DFT results

Formula & Space group & Case & Method & Remark & Result \\
\hline
NaNbO2S & P4/mmm, tetragonal & - & PBEsol & - & calculated smallest direct gap 0.912 eV \\
MgEu & Pm-3m & - & PBE & - & mean Fermi velocity 2.315 10⁵ m/s; largest spin moment on one atom 6.607 μB \\
SnPbSeTe & R3m, rhombohedral & [0001] axis strained uniaxially by -2.4% & rev-vdW-DF2 & - & lattice constant a 4.471 Å; lattice constant c 21.18 Å; density 7.233 g/cm³; mean distance to the nearest neighbour 3.079 Å; shortest distance from Sn to its first shell of neighbours 3.028 Å; longest distance from Sn to its first shell of neighbours 3.170 Å \\
K2La2SiC3O12 & Pm, monoclinic & under biaxial strain of +2.25% in the (001) plane & PBEsol & - & calculated smallest direct gap 3.333 eV \\
LaZn2Si2 & Imm2 & - & PBE & - & formation energy -0.37 eV/atom \\
CsNa2 & P63/mmc, hexagonal & - & LDA & - & formation energy -0.02 eV/atom \\
Au7Ag & Pmmm, orthorhombic & [001] axis strained uniaxially by +0.75% & PBEsol & - & longest distance from Ag to its first shell of neighbours 2.885 Å \\
Ba2Ca3FeAl8 & R3m & - & PBE & - & lattice constant a 5.760 Å; lattice constant c 35.31 Å \\
Mg3Zn2O5 & I4/mmm & at 10 GPa & PBE & - & lattice constant a 2.973 Å; lattice constant c 21.03 Å; density 5.069 g/cm³; mean distance to the nearest neighbour 2.085 Å; shortest distance from Zn to its first shell of neighbours 2.102 Å; longest distance from Zn to its first shell of neighbours 2.138 Å \\
wurtzite gallium(III) antimonide & - & under biaxial strain of -1% in the (0001) plane & r2SCAN & - & volume 28.2 Å³/atom \\
NiSi2 & Fm-3m & - & rSCAN & - & density of states within about 0.2 eV of the Fermi level 0.270 states/eV per atom; mean Fermi velocity 7.181 10⁵ m/s \\
VNCl & Cmmm, orthorhombic & pressure: 2 GPa & LDA & - & magnetic moment 0.14 μB/atom \\
SrCaHf2O6 & P4/mmm & - & LDA & - & calculated band gap 3.54 eV \\
L12 Pt3In & - & - & PET-MAD-S 1.6 (machine-learned potential) & - & bulk modulus 178 GPa \\
MgZn2O3 & P63mc & +3% biaxial strain in the (10-10) plane & CHGNet 0.3.0 (machine-learned potential) & - & energy relative to the unstrained cell 10.07 meV/atom; mean in-plane stress, positive in tension 4.400 GPa \\
Li7Ag2N3 & R-3m & - & PBE & without LO-TO splitting & highest zone-center phonon 683 cm-1 \\